Computed values

| Formula | System | Functional | Remark | E(+3/+1) − E_V, with E_V of Al₀.₂₅Ga₀.₇₅N [eV] |
|---|---|---|---|---|
| an N vacancy near the interface of Al2O3 on Al0.25Ga0.75N(0001) | 1.5 Å into the Al0.25Ga0.75N from interface 1, the Ga face, (0001), of Al0.25Ga0.75N against Al2O3 | DFT-r2SCAN | one site in one model; the defect moves or rebonds away from this site; a lower state of another sort isn't counted; the same calculation in HSE06 missed its lab check | 1.02 |